Calculated properties

Q: What does DFT (PBE) give for monoclinic NbPtSe2Te2 [P2/m, No. 10]?
A: The density of states within about 0.2 eV of the Fermi level is 0.711 states/eV per atom.

Task: estimate the PET-MAD-S 1.6 (machine-learned potential) result for W2NbMoGe2Si6 [Pm] (-1% biaxial strain in the (001) plane).
Answer: volume 13.8 Å³/atom

Q: What does PET-OMat-S (machine-learned potential) give for tetragonal TaCrN2 [P4/mmm, No. 123] (remark: without LO-TO splitting)?
A: The highest zone-center phonon frequency is 491 cm-1.

Q: What does rev-vdW-DF2 give for trigonal GeSi2C2Sn [P3m1, No. 156]?
A: The density of states within about 0.4 eV of the Fermi level is 0.252 states/eV per atom.

Task: estimate the DFT (PBE) result for a free-standing 2D crystal of GeYSbTe4.
Answer: mean in-plane Young's modulus of the sheet 58.07 N/m

Task: estimate the DFT (PBE) result for trigonal InGaPSb [P3m1, No. 156] (ε_biax = -2.4% in the (0001) plane).
Answer: lattice constant a 4.187 Å, lattice constant c 7.139 Å, density 5.168 g/cm³, mean distance to the nearest neighbour 2.493 Å, shortest distance from Sb to its first shell of neighbours 2.619 Å and longest distance from Sb to its first shell of neighbours 2.859 Å

Q: What does GW (G0W0 from PBE) give for Al2Ga2P3As [Pm]?
A: The calculated band gap is 1.92 eV.

Q: What does RPBE give for TaV4Mo [F-43m] (remark: doubtful)?
A: The density of states within about 0.2 eV of the Fermi level is 0.445 states/eV per atom.

Q: What does DFT (PBE) give for a free-standing 2D crystal of InGaS2 (remark: doubtful)?
A: The ionization energy is 6.47 eV.

Task: estimate the EAM (force field) result for monoclinic FeCo3Ni [Cm, No. 8].
Answer: lowest optical phonon at the zone centre (negative if imaginary) 139.8 cm⁻¹

Q: What does EAM (force field) give for Al2Cu [P-3m1] (+4.5% biaxial strain in the (11-20) plane, other dimensions held) (remark: doubtful: it relaxed to a cell whose proportions differ from the given one's by over 8%)?
A: The energy relative to the unstrained cell is 39.63 meV/atom and the mean in-plane stress, positive in tension is 7.856 GPa.

Q: What does DFT (PBEsol) give for hexagonal VMnFe4 [P6_3mc, No. 186] (remark: doubtful)?
A: The density is 8.119 g/cm³, the mean distance to the nearest neighbour is 2.373 Å, the lattice constant a is 4.576 Å, the lattice constant c is 7.426 Å and the mean distance from the V site to its 16 nearest neighbours is 2.706 Å.

Task: estimate the DFT (PBEsol) result for tetragonal BaTiO3 [P4mm] (+0.75% biaxial strain in the (100) plane).
Answer: energy relative to the unstrained cell 0.888 meV/atom and mean in-plane stress, positive in tension 1.762 GPa

Q: What does r2SCAN+rVV10 give for Pb2Hg2S3Se [R3m]?
A: The mean electron effective mass is 0.21 m_e.

Q: What does DFT (PBEsol) give for rhombohedral Pb2HfNbO6 [R3m, No. 160]?
A: The density is 9.552 g/cm³, the mean distance to the nearest neighbour is 2.142 Å, the lattice constant a is 5.755 Å, the lattice constant c is 14.21 Å and the shortest distance from Pb to another atom is 2.643 Å.

Task: estimate the DFT (PBE) result for monoclinic In3Ag5O4 [C2/m, No. 12] (under 2 GPa).
Answer: lattice constant a 11.47 Å, lattice constant b 7.644 Å, lattice constant c 6.226 Å, density 6.714 g/cm³, mean distance to the nearest neighbour 2.123 Å and shortest distance from In to its first shell of neighbours 2.218 Å